Calculated properties

| Compound | Space group | System | Functional | Remark | Shortest distance from Pt to the nearest Pt [Å] | Shortest distance from Pt to the nearest Ti [Å] | Shortest distance from Pt to the nearest Si [Å] | Shortest distance from Ti to the nearest Ti [Å] | Shortest distance from Ti to the nearest Si [Å] | Shortest distance from Si to the nearest Si [Å] |
|---|---|---|---|---|---|---|---|---|---|---|
| Si2 Ti1 | Fddd | random substitution of titanium by platinum, 11.9 defects per 100 lattice sites, i.e. 36% of the Ti sublattice | PBEsol | many defects may have changed form on relaxing; a cell changed shape, which a film might not allow | 2.86 | 2.77 | 2.32 | 3.05 | 2.42 | 2.33 |